Simulation summary

compound	space group	system	functional	remark	result
CaPdSn	No. 62	r2SCAN-optimized geometry with lattice parameters b < a < c	PBEsol	-	ρλ along the a axis at constant λ 27.6 ×10⁻¹⁶ Ω m²; (ρ₀λ)_b, constant mean free path 17.3 ×10⁻¹⁶ Ω m²; resistivity–mean free path product for transport along c, constant-λ approximation 16.8 ×10⁻¹⁶ Ω m²; ρ_0λ from the directionally averaged conductivity in the constant-mean-free-path approximation 19.5 ×10⁻¹⁶ Ω m²
In	No. 139	-	r2SCAN + SOC	not checked against measurements	ρλ along the a axis at constant λ 7.68 ×10⁻¹⁶ Ω m²; resistivity–mean free path product for transport along c, constant-λ approximation 7.20 ×10⁻¹⁶ Ω m²; directionally averaged resistivity–mean free path product, constant-λ approximation 7.52 ×10⁻¹⁶ Ω m²
Y₂BiO₂	No. 139	after r2SCAN structural relaxation	PBEsol	-	ρλ along the a axis at constant λ 17.8 ×10⁻¹⁶ Ω m²; resistivity–mean free path product for transport along c, constant-λ approximation 6500 ×10⁻¹⁶ Ω m²; ρ_0λ from the directionally averaged conductivity in the constant-mean-free-path approximation 26.6 ×10⁻¹⁶ Ω m²
AuGa	No. 62	r2SCAN-optimized geometry with lattice parameters b < a < c	PBEsol	-	ρλ along the a axis at constant λ 9.46 ×10⁻¹⁶ Ω m²; (ρ₀λ)_b, constant mean free path 14.9 ×10⁻¹⁶ Ω m²; resistivity–mean free path product for transport along c, constant-λ approximation 18.3 ×10⁻¹⁶ Ω m²; ρ_0λ from the directionally averaged conductivity in the constant-mean-free-path approximation 13.2 ×10⁻¹⁶ Ω m²
B2 PdCu	Pm-3m	r2SCAN structure	r2SCAN + SOC	-	ρ₀ × λ, isotropic constant electron mean free path 10.1 ×10⁻¹⁶ Ω m²
ZrTi₂O	No. 65	r2SCAN-relaxed structure, c < a < b	HSE06	-	ρλ along the a axis at constant λ 11.7 ×10⁻¹⁶ Ω m²; (ρ₀λ)_b, constant mean free path 14.8 ×10⁻¹⁶ Ω m²; resistivity–mean free path product for transport along c, constant-λ approximation 24.7 ×10⁻¹⁶ Ω m²; ρ_0λ from the directionally averaged conductivity in the constant-mean-free-path approximation 15.5 ×10⁻¹⁶ Ω m²
LaPdCd2	Cmcm	r2SCAN structure, axes a < c < b	LAK	-	ρλ along the a axis at constant λ 14.2 ×10⁻¹⁶ Ω m²; (ρ₀λ)_b, constant mean free path 42.6 ×10⁻¹⁶ Ω m²; resistivity–mean free path product for transport along c, constant-λ approximation 26.0 ×10⁻¹⁶ Ω m²; ρ_0λ from the directionally averaged conductivity in the constant-mean-free-path approximation 22.7 ×10⁻¹⁶ Ω m²
YCo₂Si₂	No. 139	-	HSE06	not checked against measurements	ρλ along the a axis at constant λ 22.6 ×10⁻¹⁶ Ω m²; resistivity–mean free path product for transport along c, constant-λ approximation 10.1 ×10⁻¹⁶ Ω m²; directionally averaged resistivity–mean free path product, constant-λ approximation 16.1 ×10⁻¹⁶ Ω m²